Computed values

A Ga atom (bonded to 5 O; 3.99 Å from the defect) at an O vacancy holding two H (charge 0; as two H on metals; the missing O was bonded to 1 Ga and 3 Zn; nearest metals Zn at 1.7 Å, Zn at 1.9 Å, Zn at 2.5 Å, Ga at 3.1 Å and In at 3.4 Å) in amorphous InGaZnO4 (a-InGaZnO4) was studied in LAK on r2SCAN geometries (remark: such values missed their lab check; a learned potential made the glass), where its gallium-71 quadrupolar coupling C_Q equals 11.3 MHz.
Within LAK on r2SCAN geometries, a Ga atom (bonded to 5 O; 2.91 Å from the defect) at an O vacancy holding one H (charge -1; as H on metal; the missing O was bonded to 3 Ga; nearest metals Ga at 1.3 Å, Ga at 1.6 Å, Ga at 2.6 Å, Ga at 3.5 Å and Ga at 3.5 Å) in amorphous Ga2O3 (a-Ga2O3) (remark: such values missed their lab check; a learned potential made the glass; metals trap two of the electrons, and in HSE06 such forms are almost never as stable as charge +1) is found to have a gallium-71 quadrupolar coupling C_Q of 19.9 MHz.